tetragonal La<sub>2</sub>Co<sub>4</sub>GaGe<sub>3</sub> (P-4m2); r2SCAN; avg. Bader vol. (La) 20.6 Å3; avg. Bader vol. (Co) 14.9 Å3; avg. Bader vol. (Ga) 15.9 Å3; avg. Bader vol. (Ge) 18.9 Å3
MoFeO4 (P2/c); r2SCAN+U; avg. Bader vol. (Fe) 9.3 Å3; avg. Bader vol. (Mo) 8.7 Å3; avg. Bader vol. (O) 12.2 Å3
tetragonal BaMn<sub>2</sub>V<sub>2</sub>O<sub>8</sub> (I4<sub>1</sub>/acd); r2SCAN+U; avg. Bader vol. (Ba) 23.5 Å3; avg. Bader vol. (Mn) 9.4 Å3; avg. Bader vol. (V) 7.5 Å3; avg. Bader vol. (O) 14.3 Å3
cubic LaPd<sub>3</sub>Rh<sub>4</sub>O<sub>12</sub> (Im-3); r2SCAN; avg. Bader vol. (La) 15.8 Å3; avg. Bader vol. (Pd) 13.7 Å3; avg. Bader vol. (Rh) 10.9 Å3; avg. Bader vol. (O) 9.7 Å3
monoclinic Cu<sub>2</sub>AuF<sub>6</sub> (C2/c); r2SCAN+U; avg. Bader vol. (Cu) 10.9 Å3; avg. Bader vol. (Au) 19.4 Å3; avg. Bader vol. (F) 14.1 Å3
tetragonal LuAg<sub>5</sub>F<sub>8</sub> (I-4); r2SCAN; avg. Bader vol. (Ag) 16.8 Å3; avg. Bader vol. (Lu) 10.9 Å3; avg. Bader vol. (F) 11.6 Å3
orthorhombic La<sub>3</sub>Mg<sub>2</sub>Ag (Cmmm); r2SCAN; avg. Bader vol. (La) 30.2 Å3; avg. Bader vol. (Mg) 28.1 Å3; avg. Bader vol. (Ag) 33.9 Å3
Sn2MoO6 (P42/mnm); r2SCAN+U; avg. Bader vol. (Sn) 9.9 Å3; avg. Bader vol. (Mo) 10.6 Å3; avg. Bader vol. (O) 12.8 Å3
monoclinic Sr<sub>3</sub>Au<sub>4</sub>In<sub>7</sub> (C2/m); r2SCAN; avg. Bader vol. (Sr) 19.6 Å3; avg. Bader vol. (Au) 29.7 Å3; avg. Bader vol. (In) 24.6 Å3
Na2H4TeO6 (C2/c); r2SCAN+rVV10; avg. Bader vol. (Na) 8.3 Å3; avg. Bader vol. (H) 1.6 Å3; avg. Bader vol. (Te) 8.6 Å3; avg. Bader vol. (O) 16.5 Å3
Ba2OSe (Cmc21); r2SCAN+rVV10; avg. Bader vol. (Ba) 30.2 Å3; avg. Bader vol. (O) 22.5 Å3; avg. Bader vol. (Se) 44.2 Å3
rhombohedral Sr<sub>2</sub>Cu<sub>7</sub> (R-3m); r2SCAN; avg. Bader vol. (Sr) 17.9 Å3; avg. Bader vol. (Cu) 16.4 Å3
orthorhombic LaCmPo<sub>6</sub> (Amm2); r2SCAN+rVV10; avg. Bader vol. (La) 23.5 Å3; Bader basin volume averaged over Cm sites 22.6 Å3; avg. Bader vol. (Po) 38.5 Å3
tetragonal Ca<sub>5</sub>Rh<sub>2</sub>Au (I4/mcm); r2SCAN; avg. Bader vol. (Ca) 16.4 Å3; avg. Bader vol. (Rh) 37.4 Å3; avg. Bader vol. (Au) 49.1 Å3
monoclinic Y<sub>3</sub>Ni<sub>4</sub>In<sub>2</sub> (C2/m); r2SCAN; avg. Bader vol. (Y) 16.4 Å3; avg. Bader vol. (Ni) 19.3 Å3; avg. Bader vol. (In) 23.6 Å3
orthorhombic ZrMo<sub>2</sub>B<sub>4</sub> (Immm); r2SCAN; avg. Bader vol. (Zr) 10.9 Å3; avg. Bader vol. (Mo) 13.1 Å3; avg. Bader vol. (B) 8.7 Å3
tetragonal La<sub>2</sub>Ag<sub>2</sub>O<sub>2</sub>TeS (P4mm); r2SCAN; avg. Bader vol. (Ag) 19.2 Å3; avg. Bader vol. (La) 19.9 Å3; avg. Bader vol. (O) 13.4 Å3; avg. Bader vol. (Te) 34.8 Å3; avg. Bader vol. (S) 24.7 Å3
tetragonal Ta<sub>5</sub>Fe<sub>4</sub>P<sub>4</sub> (I4/m); r2SCAN; avg. Bader vol. (Ta) 14.0 Å3; avg. Bader vol. (Fe) 10.5 Å3; avg. Bader vol. (P) 15.6 Å3
monoclinic Ca<sub>2</sub>LaPt<sub>2</sub> (P2<sub>1</sub>/m); r2SCAN; avg. Bader vol. (Ca) 18.2 Å3; avg. Bader vol. (La) 22.7 Å3; avg. Bader vol. (Pt) 40.2 Å3
tetragonal MnPt<sub>5</sub>Bi (P4/mmm); r2SCAN; avg. Bader vol. (Mn) 9.5 Å3; avg. Bader vol. (Pt) 18.5 Å3; avg. Bader vol. (Bi) 20.8 Å3
rhombohedral K<sub>2</sub>MgZn<sub>3</sub>F<sub>12</sub> (R-3m); r2SCAN; avg. Bader vol. (K) 23.2 Å3; avg. Bader vol. (Mg) 4.4 Å3; avg. Bader vol. (Zn) 7.5 Å3; avg. Bader vol. (F) 15.2 Å3
cubic PdAu<sub>7</sub> (Fm-3m); r2SCAN; avg. Bader vol. (Pd) 15.6 Å3; avg. Bader vol. (Au) 17.4 Å3
monoclinic BiHgN (C2/m); r2SCAN+rVV10; avg. Bader vol. (Bi) 37.4 Å3; avg. Bader vol. (Hg) 35.0 Å3; avg. Bader vol. (N) 18.8 Å3
merwinite (tricalcium magnesium disilicate); r2SCAN; avg. Bader vol. (Ca) 11.9 Å3; avg. Bader vol. (Mg) 4.5 Å3; avg. Bader vol. (Si) 2.7 Å3; avg. Bader vol. (O) 14.8 Å3
tetragonal CsRbGeBr<sub>4</sub> (I4mm); r2SCAN+rVV10; avg. Bader vol. (Cs) 39.4 Å3; avg. Bader vol. (Rb) 30.6 Å3; avg. Bader vol. (Ge) 16.7 Å3; avg. Bader vol. (Br) 40.3 Å3
monoclinic RaU(PO<sub>4</sub>)<sub>2</sub> (C2/c); r2SCAN+U; avg. Bader vol. (Ra) 27.3 Å3; avg. Bader vol. (U) 16.0 Å3; avg. Bader vol. (P) 2.7 Å3; avg. Bader vol. (O) 14.4 Å3
Ca3Pd2Zn2P4 (P-3m1); r2SCAN; avg. Bader vol. (Ca) 13.5 Å3; avg. Bader vol. (Pd) 22.1 Å3; avg. Bader vol. (Zn) 14.2 Å3; avg. Bader vol. (P) 25.4 Å3
orthorhombic MgPd<sub>2</sub>Al<sub>5</sub> (Immm); r2SCAN; avg. Bader vol. (Mg) 7.4 Å3; avg. Bader vol. (Pd) 34.9 Å3; avg. Bader vol. (Al) 11.9 Å3
tetragonal La<sub>2</sub>ScSb<sub>2</sub> (P4/mbm); r2SCAN+rVV10; avg. Bader vol. (La) 25.1 Å3; avg. Bader vol. (Sc) 22.7 Å3; avg. Bader vol. (Sb) 38.7 Å3
tetragonal TaPdAl (I4mm); r2SCAN; avg. Bader vol. (Ta) 17.9 Å3; avg. Bader vol. (Pd) 19.9 Å3; avg. Bader vol. (Al) 8.5 Å3
AuCu3-type PrSn<sub>3</sub>; r2SCAN; avg. Bader vol. (Pr) 22.0 Å3; avg. Bader vol. (Sn) 29.1 Å3
cubic ZnInGa (F-43m); r2SCAN; avg. Bader vol. (Zn) 17.2 Å3; avg. Bader vol. (In) 23.6 Å3; avg. Bader vol. (Ga) 21.3 Å3